the gas-phase dissociation Co(SiCl3)(CO)4 → Co(CO)4 + SiCl3 / r2SCAN-D4//ωB97X-D3(BJ) (remark: not checked against measurements; the double hybrid and the other functionals disagree) / BDE(0 K): 2.59 eV
gas-phase dissociation BMe2(SMe) → BMe2 + SMe / CCSD(T)//ωB97X-D3(BJ) (remark: not checked against measurements) / BDE(0 K): 4.58 eV
gas-phase dissociation MoCpBr2 → MoBr2 + Cp / r2SCAN-D4//ωB97X-D3(BJ) (remark: not checked against measurements) / BDE(0 K): 3.71 eV
the gas-phase dissociation VCl3(SMe) → VCl2(SMe) + Cl / ωB97M-V//ωB97X-D3(BJ) (remark: not checked against measurements) / BDE(0 K): 3.13 eV
gas-phase dissociation CNMe → CN + CH3, parent molecule: methyl isocyanide / B2GP-PLYP-D3(BJ)//ωB97X-D3(BJ) (remark: not checked against measurements) / BDE(0 K): 4.31 eV
CO → C + O (gas phase) / ωB97M-V//ωB97X-D3(BJ) (remark: not checked against measurements) / BDE(0 K): 11.13 eV
reaction GaF2Cl(g) → GaF2(g) + Cl(g) / CCSD(T)//ωB97X-D3(BJ) (remark: not checked against measurements) / BDE(0 K): 4.17 eV
the gas-phase dissociation CF3CHF → CF3 + CHF, parent molecule: 1,2,2,2-tetrafluoroethyl radical / r2SCAN-D4//ωB97X-D3(BJ) (remark: not checked against measurements) / BDE(0 K): 3.97 eV
gas-phase dissociation Ta(allyl)Cl4 → TaCl4 + allyl / PBE0-D3(BJ)//ωB97X-D3(BJ) (remark: not checked against measurements) / BDE(0 K): 1.84 eV
reaction HONO(g) → N(OH)(g) + O(g), parent molecule: nitrous acid / PBE0-D3(BJ)//ωB97X-D3(BJ) (remark: not checked against measurements) / BDE(0 K): 5.34 eV
gas-phase dissociation IrCp(CO)(CNMe) → Ir(CO)(CNMe) + Cp, CNMe: methyl isocyanide / PBE0-D3(BJ)//ωB97X-D3(BJ) (remark: not checked against measurements) / BDE(0 K): 3.85 eV
the gas-phase dissociation SbH2(NEtMe) → SbH2 + NEtMe / CCSD(T)//ωB97X-D3(BJ) (remark: not checked against measurements) / BDE(0 K): 2.05 eV